Q: What does r²SCAN+rVV10 give for the band of the umbrella of CH3 bonded to C (mixed with the antisymmetric deformation of CH3 bonded to C; 5 modes per cell) at the reacting site after the step Cu(acac)2 → Cu(acac)* + acac* on bare Ru(0001) (1.0 nm² cell) (remark: not checked against measurements; the product may have lower forms)?
A: The IR band intensity per simulation cell (electric field along the surface normal) is 18 km/mol.

Q: What does r²SCAN+rVV10 give for the reaction O-H* + ZnCl2 → O-ZnCl* + HCl (first ligand exchange) on hydroxylated (010) surface of β-Ga2O3 with terminal and bridging OH densities of 5.8 and 5.8 nm⁻², respectively (periodic surface cell, 1.37 nm²) (remark: this method missed its lab check on barriers; a higher saddle may lie on the way; a lower path may exist; the saddle covers only a later part of the step; the saddle covers only part of the step)?
A: The reverse activation energy from the adsorbed products is 0.59 eV.